monoclinic zirconium dioxide in P2₁/c, no. 14, C_O-Nb_Zr complex, defect charge -2, O site with CN = 4, C1 point symmetry by DFT (r2SCAN) => C-Nb bond distance at the defect site 2.013 Å, total spin magnetic moment 1 μ_B